Simulation summary

Crystal & Symmetry & Theory & Enthalpy of formation [eV per atom] \\
\hline
InPtSi$_2$ & P2/m & r²SCAN & -0.31 \\
CaCu6MnTc8O24 & R3 & r2SCAN+U+rVV10 & -1.57 \\
ZrHf$_7$C$_8$ & Fm-3m & r²SCAN & -1.07 \\
Co2VSi & Fm-3m & r²SCAN & -0.47 \\
alpha-LiSiON & - & r²SCAN & -2.04 \\
Pd$_3$Rh$_4$Fe$_9$ & Pm-3m & r²SCAN & -0.12 \\
Al$_2$GaScO$_6$ & Pna2$_1$ & r²SCAN & -3.06 \\
Ru$_4$CoMn$_3$ & P-3m1 & r²SCAN & 0.05 \\